First-principles data

amorphous ternary oxide containing indium and zinc in a mole ratio of 1 to 1, O atom (bonded to 3 In and 1 Zn; to 2 In and 2 Zn without the defect; 2.68 Å from the defect) at an O vacancy with one H 2.2 Å away (charge -1; as H on metal; the missing O was bonded to 2 In and 1 Zn; the metals nearest to the vacant site are In at 1.6 Å, In at 1.8 Å, Zn at 2.3 Å, In at 3.2 Å and In at 3.3 Å); LAK on r²SCAN geometries (remark: such values missed their lab check; a learned potential made the glass; the structure isn't a minimum in HSE06; it may ionize in a larger cell; metals trap two of the electrons, and in HSE06 such forms are almost never as stable as charge +1); quadrupole coupling C_Q of ¹⁷O 2.33 MHz
amorphous In-Ga-Zn oxide (In:Ga:Zn = 2:1:3), O atom (of those within 4 Å) whose 1s level changes most at interstitial H (charge -1); LAK ΔSCF on r²SCAN geometries (remark: not checked against measurements; a learned potential made the glass; without the cell's charged background, about 0.2 eV higher per unit of positive charge; some sites aren't minima in HSE06; some sites include a lasting rearrangement of the glass; most sites probably have a lower form); core-level O 1s binding-energy shift (relative to its element's mean in the defect-free film, mean over 28 sites) -0.32 eV; core-level O 1s binding-energy shift (relative to its element's mean in the defect-free film, lowest of 28 sites) -0.97 eV; core-level O 1s binding-energy shift (relative to its element's mean in the defect-free film, highest of 28 sites) 0.46 eV; core-level O 1s binding-energy shift (relative to its element's mean in the defect-free film, mean over the 3 sites where it's bonded to 1 Ga and 3 Zn) -0.21 eV; core-level O 1s binding-energy shift (relative to its element's mean in the defect-free film, mean over the 3 sites where it's bonded to 2 In and 1 Ga) -0.64 eV; core-level O 1s binding-energy shift (relative to its element's mean in the defect-free film, mean over the 3 sites where it's bonded to 2 In and 1 Zn) -0.64 eV
NbSi2 (P6222), vacancy-assisted Ni migration, occupying the Si lattice site, associated with a missing Si atom; r2SCAN (remark: this method missed its lab check); activation energy of diffusion at a fixed vacancy concentration 0.73 eV
free-standing (111) slab of polar orthorhombic (Pca21) HfO2 with 2 cation layers, polar direction [001], 1×2 periodicity, 1 O²⁻ relocated per 90 Å² cell (negative face → positive face, by as-cleaved polarity); PBEsol on r²SCAN+rVV10 geometries (remark: not checked against measurements; the film left that phase as it relaxed, and what it became depends on the search); excess energy per surface area (mean of both faces, relative to the crystal) 1.128 J/m²; energy relative to the bulk monoclinic (P21/c) phase 850.8 meV per cation; energy change from the bare film (per pair of charges put on the faces, negative if favorable) -1.743 eV; vacuum level at the polarization's positive face minus that at its negative face 0.03 eV
surface reaction SiH2Cl2_ad → SiHCl2_ad + H_ad on Si-terminated TaSi2(10-12) in the presence of 15.7 coadsorbed F per nm², supercell area of 1.53 nm²; harmonic transition-state theory on rev-vdW-DF2 (remark: this method missed its lab check on clean surfaces' barriers; the surface itself rearranges; the layer rearranges into a lower form than its reference; it may split as it lands; the layer has a lower arrangement that the search missed; counts from the reactant's rearranged layer; the search may have missed a lower arrangement of the layer; may include a further rebuilding of the surface); log10 of the forward rate constant in s⁻¹ (200 °C) -6.3; log10 of the forward rate constant in s⁻¹ (300 °C) -3.1; log10 of the forward rate constant in s⁻¹ (400 °C) -0.9
ionizing electron–Ni(CO)3(OH2) collision in the gas phase that yields the Ni(CO)3 cation, a neutral H2O fragment and 2 free electrons; CCSD(T)//ωB97X-D3(BJ) (remark: not checked against measurements; some of this molecule's thresholds have a large triples correction); thermochemical threshold energy at 0 K 8.53 eV
Mn substituting for Al at the coincidence interface of RuAl(110) with Ta-terminated WC-type TaN(0001), one solute per 1.51 nm² of interface, lattice-matched at 6:10 surface cells with a 24.7° twist, mismatch strain of 1.6% and -0.5% taken up by TaN; r2SCAN (remark: not checked against measurements; an idealized interface, with no sites tried inside the TaN; the host has moments that may be an artifact; the conductor would break within itself first); free-surface segregation energy from a substitutional site in bulk RuAl (negative if bound) (solute on the RuAl fracture surface) -0.09 eV
adsorbed cyclo[CCCCHCH] on Al-terminated ZrAl3(110) in the D0₂₃ structure; rev-vdW-DF2; shortest bond from adsorbate C to surface Al 1.97 Å; shortest bond from adsorbate C to surface Zr 2.47 Å; longest C-C bond length within the adsorbate 1.52 Å; C-H bond length within the adsorbate 1.09 Å
substitutional C on an O site with added H near the amorphous SiO2/amorphous InGaZnO4 interface, in the amorphous InGaZnO4, 1.7 Å away from interface 1; HSE06 (remark: one site in one model; one charge is only metastable; the passivant doesn't stay bonded at the defect; includes a wider rearrangement of the stack; its depth differs with its charge; this method missed its lab check); transition level above valence band of amorphous InGaZnO4 (+1/0) 2.69 eV
vdW heterobilayer (top layer MgCl2, bottom layer ZrS2, 0° twist, AbC BcA stacking), stacking notation starts at the bottom, capitals mark anions, common in-plane lattice imposed on the layers; r²SCAN+rVV10 (remark: not checked against measurements); valence band maximum relative to the vacuum above (at Γ) -6.708 eV; share of the valence band maximum on layer 1 from the bottom 100 %; share of the valence band maximum on layer 2 from the bottom 0.00 %; conduction band minimum relative to the vacuum above (at M) -5.258 eV; share of the conduction band minimum on layer 1 from the bottom 100 %; share of the conduction band minimum on layer 2 from the bottom 0.00 %
gaseous Nb(SiMe3)Cl4⁺, doublet, rearranged, cation of: tetrachloro(trimethylsilyl)niobium; ωB97X-D3(BJ); Nb-Si distance 3.863 Å; shortest Nb-Cl distance 2.224 Å
zinc-blende GaSb, Sb monovacancy paired with a Si-on-Sb substitution, charge +2, Cs symmetry, local vibrational mode: the 2nd highest of 3; r2SCAN; isotope shift of the harmonic wavenumber (³⁰Si in place of ²⁸Si at the defect's Si) -9.9 cm-1